Computed values

The (210) surface of C15 TaV2 (Fd-3m) was studied in r2SCAN, where its work function equals 3.8 eV.
AlInTe₃ (Cm, no. 8) was studied in r2SCAN+rVV10, where its K_0 equals 27 GPa.
GeSi₃ (P4̄m2, no. 115) was studied in HSE06, where its theoretical E_g (direct) equals 1.20 eV, its density equals 3.14 g/cm^3 and its decomposition energy (negative if stable) equals 10 meV/atom.
Within PBEsol+DMFT at 600 K, paramagnetic, Mn₃ZnO₇ (R3̄, no. 148) is found to have a maximum DMFT instantaneous local moment √⟨m_z²⟩ of 3.14 Bohr magnetons, a largest dynamically screened local magnetic moment along a single axis in the paramagnetic phase (DMFT) of 2.93 Bohr magnetons and a DMFT spectral gap in the paramagnetic state of 2.1 eV.